Si$_{2}$N$_{2}$O (amorphous), reaction Si-O + CH3OH → Si-OCH3 + H-O of one molecule with one Si-O bond, in the final state after cleaving one typical 1.64 Å bond of a 128° Si–O–Si bridge, attacked Si center with 1 O and 3 N ligands, leaving O linked to 2 Si
functional: r2SCAN+rVV10
remark: a learned potential made the glass; other bonds change too; the attacked bond doesn't fully break
separation between the Si under attack and the departing O: 1.84 Å
Si–O_mol distance at the attacked Si: 1.82 Å
distance between the attacking molecule's oxygen and the transferring hydrogen: 3.08 Å
leaving O–transferred H separation: 0.97 Å

diamond(100)-(2×1), with one H on each dimer atom, etch step (*C)2(*CH)CH + Cl(g) → (*C)2(*CH)C• + HCl(g) (Cl• taking H), 1.01 nm² cell
functional: r2SCAN+rVV10
remark: not checked against measurements; the gas has taken charge in one state, which semilocal DFT tends to put too low; without the halogen atom's spin-orbit coupling
E$_{ads}$ before reaction (negative = bound): -0.93 eV

wurtzite AlN (P63mc), C on Al's site, charge +2, Cs symmetry, local vibrational mode: the 2nd highest of 3
functional: RPBE at r2SCAN's lattice
ν$_{harm}$: 1090 cm⁻¹

cubic yttrium sesquioxide, N–F defect pair ($\mathrm{N_{O}}$–$\mathrm{F_{O}}$), charge -1, spin 1/2, about C1 symmetry, nucleus: N with 4 Y at 2.22 to 2.29 Å, part of the defect, 4.83 Å from the atom with the most spin
functional: DD-PBE0 on HSE06 geometries
remark: this charge is never the stable one
¹⁴N isotropic hyperfine coupling constant: 0.18 MHz
nitrogen-14 anisotropic hyperfine parameter (A∥ − a)/2: 0.04 MHz
¹⁴N nuclear quadrupole coupling constant: -0.58 MHz
net unpaired spin inside the atomic Voronoi polyhedron: 0.000 electrons

first transition state in the aqueous cleavage of the Si-O bond of SiF3-OH by water (helped by H3PO4), 3 further explicit waters, etchant at 1 mol/L, associative path; at this point: Si-O forms
functional: B3LYP-D4/C-PCM
Si–O distance to the leaving group: 1.619 Å
magnitude of the unstable-mode frequency: 152 cm⁻¹
d(Si–O) of the forming bond: 2.205 Å
∠(incoming group···central atom–leaving group): 85 degrees

initially bare Mo(211), after adsorbing 1.0 N per nm², removal of one surface atom as Mo(g), 0.97 nm² cell
functional: r2SCAN+rVV10
remark: not checked against measurements; an upper bound; its electronic state is in doubt; r2SCAN+rVV10's magnetism here may be an artefact
energy of removal at the most favourable site found, using surface ligands where any are needed: 7.29 eV

intermediate complex in the gas-phase protolytic reaction between Pt(CH$_{3}$O)F$_{5}$ and CH$_{3}$OH forming Pt(CH$_{3}$O)$_{2}$F$_{4}$ and HF, triplet, whose only reacting bonds are the old Pt-F and the new H-F
functional: PBE0-D3(BJ)//ωB97X-D3(BJ)
remark: not checked against measurements; a species has a lower, rearranged form; strong spin-orbit coupling is left out
ΔH(298 K) relative to separated reactants: -24.0 kJ/mol

near-interfacial O_i defect in an a-HfO$_{2}$/a-InGaZn$_{4}$O$_{7}$ stack, within amorphous InGaZn$_{4}$O$_{7}$, 1.0 Å off interface 2, attached to 2 O in charge state q = +2, to 2 Hf and 1 Zn in charge state q = -2, electron chemical potential at the VBM of a-InGaZn$_{4}$O$_{7}$, O$_{2}$ molecules as reference
functional: HISS
remark: one site in one model; not checked against measurements
E$_{f}$ (q = +2): -2.21 eV
E$_{f}$ (q = +1): -0.32 eV